DFT results

We ran harmonic transition-state theory on optB88-vdW//rev-vdW-DF2 on dissociation of adsorbed N2H4 into 2 adsorbed NH2 on Mo(321) at an I precoverage of 6.3 nm⁻² (1.11 nm² cell) (remark: the same calculation in rev-vdW-DF2 missed its lab check on clean surfaces' barriers; the barrier may be too high, as the path starts above the reactants' lowest state; any barrier to entering the layer is left out) and found that its log10(sr) at 300 °C, with sr the reactive sticking coefficient without blocking by the layer is 0.0.
We ran harmonic transition-state theory on rev-vdW-DF2 on CH3OH* → CH2OH* + H* on Ru(0001) with 1.3 2,4-dimethylpentadienyl ligands per nm² preadsorbed (1.59 nm² cell, dmpd: 2,4-dimethylpentadienyl) (remark: this method missed its lab check on clean surfaces' barriers; any barrier to entering the layer is left out) and found that its log10(sr) at 300 °C, with sr the reactive sticking coefficient without blocking by the layer is -3.6.